Computed values

rVV10 predicts that an atomically thin sheet of Ag$_{2}$TcI$_{6}$ (R$\bar{3}$, #148) (number of layers: 2) has a work function φ of 5.60 eV.